Calculated properties

At the DFT (r2SCAN) level, Mg3Rh4Sn4 (No. 71) shows a CIELAB lightness L* of 77, a color coordinate a* of 0.00, a yellowness (b*) of 4 and a chroma C* of 4. According to DFT (r2SCAN), Yb2Pd3Ge5 (No. 72) has a bulk modulus of 103 GPa. According to DFT (r2SCAN), La4Ge2Bi (No. 122) has an elastic shear modulus of 26.2 GPa, an elastic modulus of 66.5 GPa, a lateral contraction ratio ν of 0.27, a theoretical density of 6.89 g/cm3, a bulk modulus under hydrostatic loading of 47.6 GPa and an AU of 0.24. At the DFT (r2SCAN) level, Zr4Al3C6 (No. 194) shows a Re εr at 633 nm wavelength of 11 and an imaginary relative permittivity (2nk) at 633 nm of 6.2. At the DFT (r2SCAN) level, KMo3S3 (No. 176) shows a ΔHf of -0.9 eV/atom. According to DFT (r2SCAN), ScZr4In5 (P4/mmm) has an unscreened Drude plasma frequency ħω_p of 4.45 eV, an unscreened plasma energy (minimum over polarisation directions) of 3.01 eV, a lowest bulk plasmon energy of 14.16 eV, a total solar absorptance of an opaque surface of 48 %, a daylight transmittance of a 10 nm film of 28 % and a hyperbolic bandwidth of 0.00 eV. According to DFT (r2SCAN), Au6Zn12Ga (No. 148) has a volume per atom of 16 A^3/atom. According to DFT (r2SCAN), Ti5AuZn4 (No. 47) has a ΔHf of -0.3 eV/atom. According to r2SCAN+rVV10, LiTl3Ce2Se6 (C2/m) has a ΔHf of -1.3 eV/atom. At the r2SCAN+rVV10 level, C18H6Br2N2O2 (No. 14) shows a mean C Bader volume of 9.4 Å^3, a mean H Bader volume of 6.1 Å^3, a mean O Bader volume of 18.6 Å^3, a mean N Bader volume of 16.9 Å^3 and a mean Br Bader volume of 34.1 Å^3. At the DFT (r2SCAN) level, MgGaGe (R-3m) shows an unscreened Drude plasma frequency ħω_p of 4.83 eV, an unscreened plasma energy (minimum over polarisation directions) of 2.96 eV, a lowest bulk plasmon energy of 13.93 eV, a total solar absorptance of an opaque surface of 39 %, a daylight transmittance of a 10 nm film of 13 % and a hyperbolic bandwidth of 0.00 eV. According to r2SCAN+rVV10, Na2BiNpSe4 (No. 10) has a 4p orbital population per Se atom (occupied states) of 4.8 and a DOS-weighted average of E − E_VBM over occupied Se 4p states of -2.87 eV. At the DFT (r2SCAN) level, Pb2CuNpO8 (C2/m) shows a calculated direct gap Eg^dir of 0.86 eV and a calculated band gap with SOC of 0.65 eV. According to DFT (r2SCAN), CaBiTiO5 (No. 14) has a 2p orbital population per O atom (occupied states) of 5.0 and a mean energy of the filled oxygen 2p states measured from the Fermi level of -2.85 eV. According to r2SCAN+U, Na4LiCoF8 (No. 65) has a volume per atom of 13 A^3/atom. According to DFT (r2SCAN), Ti8Cu3Zn (P4/mmm) has a CIELAB lightness L* of 82, a color coordinate a* of -4, a yellowness (b*) of 5 and a chroma C* of 6.